First-principles data

## CdClI (P2$_1$/m), 2D sheet, 1 ML
r²SCAN+D3(BJ) results
ionisation energy: 6.73 eV

## Ba$_2$NiN$_2$ (I4/mmm), (0 0 1)-oriented surface, 18.9 Å thick film
N12-SX results
ionisation energy: 1.93 eV

## K2NaRhF6 (Fm-3m), (110) surface, 5.9 Å film
hybrid DFT (HSE06) results
ionisation energy: 6.47 eV

## AgAuCl$_4$ (C2/c), 2D sheet, 2-layer-thick film
HISS+SOC results
ionisation energy: 8.43 eV

## chloromagnesite (MgCl$_2$), 2D sheet, 1 ML
DFT (LDA) results
ionisation energy: 8.85 eV

## CuBiO$_3$ (P2$_1$/c), (0 0 1)-oriented surface, 16.7 Å thick film
r²SCAN+D3(BJ)-ATM results
ionisation energy: 5.58 eV

## PbSeO4 (P21/c), (001) surface, 10.5 Å film
DFT-PBEsol results
ionisation energy: 7.54 eV

## zinc tetracyanoborate (ZnB2C8N8), ultrathin sheet
HSEsol results
ionisation energy: 10.84 eV

## ε-HFeO2 (Pmn21), (100) surface, 8.3 Å film
hybrid DFT (HSE06) results
remark: doubtful: this k-mesh is coarse for a metal
ionisation energy: 7.01 eV

## ordered Sn$_{0.25}$Ge$_{0.75}$ (Pmm2), (1 1 0)-oriented surface, d$_{slab}$ = 7.1 Å, hydrogen termination
r²SCAN+SOC results
ionisation energy: 5.07 eV

## Al$_2$Si$_2$P$_3$Br$_3$ (P31m), 2D sheet, 3-layer-thick film
HSE06+D3 results
remark: doubtful
ionisation energy: 6.63 eV

## CaGeSeO6 (P312), (11-20) surface, 4.9 Å film
HISS+SOC results
ionisation energy: 8.34 eV

## Cs$_2$PoCl$_2$Br$_4$ (I4/mmm), (1 0 1)-oriented surface, 6.3 Å thick film
DFT-PBEsol results
ionisation energy: 6.42 eV

## BaCuBiSe$_3$ (P2$_1$/m), (0 1 0)-oriented surface, 4.2 Å thick film
DFT (r2SCAN) results
ionisation energy: 4.47 eV

## SnSSe (F$\bar{4}$3m), (1 1 0)-oriented surface, 9.4 Å thick film
mTASK results
ionisation energy: 5.83 eV

## K$_2$NaIrH$_6$ (Fm$\bar{3}$m), (1 1 0)-oriented surface, 5.7 Å thick film
DFT (LDA) results
ionisation energy: 4.15 eV

## ordered ZrS$_{1.5}$Se$_{0.5}$, 2D sheet
DFT (r2SCAN) results
ionisation energy: 6.48 eV

## AgGaO$_2$ (Pna2$_1$), (1 0 0)-oriented surface, 10.9 Å thick film
SCAN+rVV10 results
ionisation energy: 5.74 eV

## CaZnO$_2$ (Pnma), (0 0 1)-oriented surface, 10.7 Å thick film
r²SCAN+D3(BJ)-ATM results
ionisation energy: 6.13 eV

## InGaSSe (Pmn21), (100) surface, 3.9 Å film
HISS results
ionisation energy: 6.25 eV

## MgZn2S3 (Cmc21), (100) surface, 5.8 Å film
hybrid DFT (HSE06) results
ionisation energy: 7.24 eV

## NaAlSi (P4/nmm), (1 0 0)-oriented surface, 12.3 Å thick film
r²SCAN+D3(BJ) results
ionisation energy: 3.44 eV

## Cs$_2$OsO$_2$F$_4$ (C2/m), (0 1 0)-oriented surface, 6.3 Å thick film
vdW-DF-cx results
ionisation energy: 4.16 eV

## KClF$_2$ (R$\bar{3}$m), (11$\bar{2}$0)-oriented surface, 6.5 Å thick film
HSEsol results
ionisation energy: 7.28 eV